Calculated properties

Task: estimate the r2SCAN+rVV10 result for C8H7IO2Ru (P-1).
Answer: electron effective mass for density of states calculations 4.6 m₀, NC (300 K) 2.5e+20 cm^-3, energy separation to the next conduction band 0.01 eV, effective hole mass 23 m₀, mdh* 14 m₀ and valence band effective density of states Nv at 300 K 1.4e+21 cm^-3

Task: estimate the r²SCAN result for LaNb2O6Cl (Pnma, #62).
Answer: electron effective mass for density of states calculations 1.0 m₀, NC (300 K) 2.6e+19 cm^-3, energy separation to the next conduction band 0.15 eV, effective hole mass 5.9 m₀, mdh* 6.6 m₀ and valence band effective density of states Nv at 300 K 4.3e+20 cm^-3

Q: What does r²SCAN give for GeF3 (Fm-3m, #225)?
A: The electron effective mass for density of states calculations is 1.3 m₀, the NC (300 K) is 3.9e+19 cm^-3, the energy separation to the next conduction band is 2.58 eV, the effective hole mass is 1.4 m₀, the mdh* is 7.4 m₀ and the valence band effective density of states Nv at 300 K is 5e+20 cm^-3.

Q: What does r2SCAN+U give for Cd2Ga3CrO8 (R-3m, #166)?
A: The electron effective mass for density of states calculations is 0.28 m₀, the NC (300 K) is 3.7e+18 cm^-3, the separation between the lowest conduction band and the next one of the same spin is 1.90 eV, the effective hole mass is 22 m₀, the mdh* is 21 m₀ and the valence band effective density of states Nv at 300 K is 2.5e+21 cm^-3.

Task: estimate the r²SCAN result for Pa2PoO7 (R-3m, #166).
Answer: electron effective mass for density of states calculations 24 m₀, NC (300 K) 3e+21 cm^-3, energy separation to the next conduction band 0.00 eV, effective hole mass 2.0 m₀, mdh* 9.1 m₀ and valence band effective density of states Nv at 300 K 6.9e+20 cm^-3

Task: estimate the r²SCAN result for Ca3AlP3 (Pnma, #62).
Answer: electron effective mass for density of states calculations 0.53 m₀, NC (300 K) 9.8e+18 cm^-3, energy separation to the next conduction band 0.23 eV, effective hole mass 0.81 m₀, mdh* 1.0 m₀ and valence band effective density of states Nv at 300 K 2.6e+19 cm^-3

Task: estimate the r2SCAN+rVV10 result for BaAg2GeSe3S (P1, #1).
Answer: electron effective mass for density of states calculations 0.49 m₀, NC (300 K) 8.5e+18 cm^-3, energy separation to the next conduction band 1.59 eV, effective hole mass 0.41 m₀, mdh* 0.42 m₀ and valence band effective density of states Nv at 300 K 6.7e+18 cm^-3

Task: estimate the r²SCAN result for ordered FeAs1.5P0.5 (Pm, #6).
Answer: electron effective mass for density of states calculations 2.4 m₀, NC (300 K) 9.1e+19 cm^-3, energy separation to the next conduction band 0.33 eV, effective hole mass 1.7 m₀, mdh* 3.0 m₀ and valence band effective density of states Nv at 300 K 1.3e+20 cm^-3

Task: estimate the r2SCAN+rVV10 result for TlPbI3 (thallium lead triiodide) (Cmcm, #63).
Answer: electron effective mass for density of states calculations 0.50 m₀, NC (300 K) 8.8e+18 cm^-3, energy separation to the next conduction band 0.21 eV, effective hole mass 0.76 m₀, mdh* 1.4 m₀ and valence band effective density of states Nv at 300 K 4.3e+19 cm^-3

Q: What does r2SCAN+U give for La11V12O36 (P1, #1)?
A: The electron effective mass for density of states calculations is 5.3 m₀, the NC (300 K) is 3e+20 cm^-3, the separation between the lowest conduction band and the next one of the same spin is 0.06 eV, the mdh* is 10 m₀, the valence band effective density of states Nv at 300 K is 8.3e+20 cm^-3 and the energy separation to the next valence band of the same spin is 0.06 eV.

Q: What does r2SCAN+rVV10 give for ordered K0.4Li0.6I (C2/m, #12)?
A: The electron effective mass for density of states calculations is 0.32 m₀, the NC (300 K) is 4.5e+18 cm^-3, the energy separation to the next conduction band is 0.91 eV, the effective hole mass is 1.5 m₀, the mdh* is 1.8 m₀ and the valence band effective density of states Nv at 300 K is 6e+19 cm^-3.

Task: estimate the r2SCAN+rVV10 result for ordered KI0.25Cl0.75 (Cmmm, #65).
Answer: electron effective mass for density of states calculations 0.42 m₀, NC (300 K) 6.9e+18 cm^-3, energy separation to the next conduction band 0.94 eV, effective hole mass 1.9 m₀, mdh* 5.2 m₀ and valence band effective density of states Nv at 300 K 3e+20 cm^-3

Q: What does r²SCAN give for K2Be(SeO4)2·2H2O (P21/c, #14)?
A: The electron effective mass for density of states calculations is 0.68 m₀, the NC (300 K) is 1.4e+19 cm^-3, the energy separation to the next conduction band is 0.54 eV, the mdh* is 29 m₀, the valence band effective density of states Nv at 300 K is 4e+21 cm^-3 and the VB1–VB2 splitting is 0.00 eV.

Task: estimate the r²SCAN result for α-copper diarsenate.
Answer: electron effective mass for density of states calculations 8.1 m₀, NC (300 K) 5.7e+20 cm^-3, separation between the lowest conduction band and the next one of the same spin 0.00 eV, effective hole mass 5.3 m₀, mdh* 7.5 m₀ and valence band effective density of states Nv at 300 K 5.2e+20 cm^-3

Task: estimate the r2SCAN+rVV10 result for BaPbBr4 (P4/mmm).
Answer: electron effective mass for density of states calculations 0.44 m₀, NC (300 K) 7.4e+18 cm^-3, energy separation to the next conduction band 1.48 eV, effective hole mass 1.2 m₀, mdh* 3.5 m₀ and valence band effective density of states Nv at 300 K 1.7e+20 cm^-3

Task: estimate the r²SCAN result for TiTcFeSb (F-43m).
Answer: electron effective mass for density of states calculations 2.8 m₀, NC (300 K) 1.2e+20 cm^-3, energy separation to the next conduction band 0.01 eV, effective hole mass 0.42 m₀, mdh* 0.82 m₀ and valence band effective density of states Nv at 300 K 1.9e+19 cm^-3

Task: estimate the r²SCAN result for R-diniobium pentoxide.
Answer: electron effective mass for density of states calculations 0.83 m₀, NC (300 K) 1.9e+19 cm^-3, energy separation to the next conduction band 0.46 eV, effective hole mass 2.4 m₀, mdh* 4.3 m₀ and valence band effective density of states Nv at 300 K 2.2e+20 cm^-3

Task: estimate the r2SCAN+rVV10 result for C15H15N5O4 (P-1).
Answer: electron effective mass for density of states calculations 11 m₀, NC (300 K) 9.6e+20 cm^-3, energy separation to the next conduction band 0.03 eV, effective hole mass 12 m₀, mdh* 8.5 m₀ and valence band effective density of states Nv at 300 K 6.2e+20 cm^-3

Q: What does r²SCAN give for ZnSbF7 (Imma, #74)?
A: The electron effective mass for density of states calculations is 0.74 m₀, the NC (300 K) is 1.6e+19 cm^-3, the energy separation to the next conduction band is 1.37 eV, the effective hole mass is 2.1 m₀, the mdh* is 2.5 m₀ and the valence band effective density of states Nv at 300 K is 1e+20 cm^-3.

Q: What does r²SCAN give for Sr7H12Br2 (P-6, #174)?
A: The electron effective mass for density of states calculations is 4.1 m₀, the NC (300 K) is 2.1e+20 cm^-3, the energy separation to the next conduction band is 0.07 eV, the effective hole mass is 3.4 m₀, the mdh* is 6.3 m₀ and the valence band effective density of states Nv at 300 K is 4e+20 cm^-3.

Task: estimate the r2SCAN+rVV10 result for C28H28P6 (P-1, #2).
Answer: electron effective mass for density of states calculations 2.4 m₀, NC (300 K) 9.2e+19 cm^-3, energy separation to the next conduction band 0.15 eV, mdh* 16 m₀, valence band effective density of states Nv at 300 K 1.6e+21 cm^-3 and VB1–VB2 splitting 0.11 eV

Q: What does r2SCAN+rVV10 give for ZrCl4 (zirconium chloride) (Pca21, #29)?
A: The electron effective mass for density of states calculations is 8.0 m₀, the NC (300 K) is 5.7e+20 cm^-3, the energy separation to the next conduction band is 0.00 eV, the effective hole mass is 6.2 m₀, the mdh* is 9.8 m₀ and the valence band effective density of states Nv at 300 K is 7.8e+20 cm^-3.

Task: estimate the r²SCAN result for Rb2CuPu3O12 (P-1, #2).
Answer: electron effective mass for density of states calculations 1.9 m₀, NC (300 K) 6.5e+19 cm^-3, separation between the lowest conduction band and the next one of the same spin 0.38 eV, energy separation to the opposite-spin conduction band minimum 0.45 eV, effective hole mass 5.2 m₀ and mdh* 4.4 m₀

Q: What does r2SCAN+rVV10 give for C15H18ClNO2 (P-1, #2)?
A: The electron effective mass for density of states calculations is 7.4 m₀, the NC (300 K) is 5e+20 cm^-3, the energy separation to the next conduction band is 0.00 eV, the effective hole mass is 18 m₀, the mdh* is 13 m₀ and the valence band effective density of states Nv at 300 K is 1.2e+21 cm^-3.

Task: estimate the r2SCAN+rVV10 result for Bi2MgMnSe4Br2 (C2/m, #12).
Answer: electron effective mass for density of states calculations 0.52 m₀, NC (300 K) 9.5e+18 cm^-3, separation between the lowest conduction band and the next one of the same spin 0.41 eV, effective hole mass 0.73 m₀, mdh* 2.4 m₀ and valence band effective density of states Nv at 300 K 9.5e+19 cm^-3

Q: What does r2SCAN+rVV10 give for La7PCl12 (R-3, #148)?
A: The electron effective mass for density of states calculations is 4.5 m₀, the NC (300 K) is 2.4e+20 cm^-3, the energy separation to the next conduction band is 0.34 eV, the effective hole mass is 0.85 m₀, the mdh* is 2.2 m₀ and the valence band effective density of states Nv at 300 K is 7.9e+19 cm^-3.

Task: estimate the r2SCAN+rVV10 result for KIrCl4 (C2/c).
Answer: electron effective mass for density of states calculations 10 m₀, NC (300 K) 7.9e+20 cm^-3, energy separation to the next conduction band 0.00 eV, effective hole mass 15 m₀, mdh* 17 m₀ and valence band effective density of states Nv at 300 K 1.7e+21 cm^-3

Q: What does r²SCAN give for NaVOF4·H2O (Pna21, #33)?
A: The electron effective mass for density of states calculations is 40 m₀, the NC (300 K) is 6.4e+21 cm^-3, the energy separation to the next conduction band is 0.00 eV, the effective hole mass is 16 m₀, the mdh* is 25 m₀ and the valence band effective density of states Nv at 300 K is 3.1e+21 cm^-3.

Q: What does r2SCAN+rVV10 give for C11H9BrCl2O2 (P-1, #2)?
A: The electron effective mass for density of states calculations is 7.2 m₀, the NC (300 K) is 4.9e+20 cm^-3, the energy separation to the next conduction band is 0.05 eV, the effective hole mass is 8.1 m₀, the mdh* is 9.3 m₀ and the valence band effective density of states Nv at 300 K is 7.1e+20 cm^-3.

Q: What does r²SCAN give for RbCuC2 (P4/mmm, #123)?
A: The electron effective mass for density of states calculations is 1.5 m₀, the NC (300 K) is 4.4e+19 cm^-3, the energy separation to the next conduction band is 0.00 eV, the effective hole mass is 1.1 m₀, the mdh* is 3.6 m₀ and the valence band effective density of states Nv at 300 K is 1.7e+20 cm^-3.

Q: What does r²SCAN give for NiAlS2 (I212121, #24)?
A: The electron effective mass for density of states calculations is 3.7 m₀, the NC (300 K) is 1.8e+20 cm^-3, the separation between the lowest conduction band and the next one of the same spin is 0.11 eV, the energy separation to the opposite-spin conduction band minimum is 1.28 eV, the effective hole mass is 1.1 m₀ and the mdh* is 0.67 m₀.

Task: estimate the r²SCAN result for SrPb(OH)2Br2 (Cm, #8).
Answer: electron effective mass for density of states calculations 1.6 m₀, NC (300 K) 4.9e+19 cm^-3, energy separation to the next conduction band 1.14 eV, effective hole mass 2.0 m₀, mdh* 3.0 m₀ and valence band effective density of states Nv at 300 K 1.3e+20 cm^-3